formula, space group, system, theory, remark, result
orthorhombic Ni2Ge, -, "(010) slab, 7.6 Å slab", DFT (r2SCAN), -, density of electronic states g(E) within roughly 0.2 eV on either side of the Fermi level 0.608 states/eV per atom
Zr2VN3, P-3m1, -, DFT-LDA, doubtful, computed energy band gap 0.00 eV
trigonal hafnium titanium carbide HfTi2C3, #164, "(10-10) slab, 10.9 Å slab", revPBE, -, work function φ 3.45 eV
tetragonal Mo-Mn-Fe-Al compound Mo6MnFeAl4, #107, -, PET-OMat-S (machine-learned potential), -, atomic volume 14.7 Å³/atom
β-PbO, #57, "free-standing 2D crystal, 2 ML", HSE06@PBE, -, electron affinity 2.22 eV
rhombohedral Pb5S4Se, #166, -, PET-MAD-S 1.6 (machine-learned potential), -, ΔEf -0.70 eV per atom
monoclinic HfZrSe2Te2, #6, "free-standing 2D crystal, 3 ML", DFT (PBE), "doubtful: the k-mesh, or the interpolation on it, may be too coarse", density of electronic states g(E) within roughly 0.2 eV on either side of the Fermi level 0.202 states/eV per atom
orthorhombic BeZn2S2Te, #44, "(010) slab, 7.8 Å slab", PBE+D3(BJ), -, "computed direct gap Eg,dir 1.619 eV"
rhombohedral indium aluminum oxide InAlO3, #155, -, DFT (PBE), -, computed energy band gap 2.35 eV
tetragonal hafnium zirconium titanium oxide Hf2ZrTiO8, #82, -, DFT (PBEsol), -, one-third of the trace of the high-frequency dielectric tensor 5.574; isotropically averaged refractive index n(λ → ∞) 2.361; Δn (ne − no) -0.140
monoclinic Rh-Al compound Rh2Al9, #14, "(001) slab, 13.0 Å slab", DFT-LDA, -, work function φ 4.32 eV
orthorhombic cadmium mercury sulfide CdHgS2, #31, "(110) slab, 14.6 Å slab", revTPSS, -, "computed direct gap Eg,dir 1.025 eV"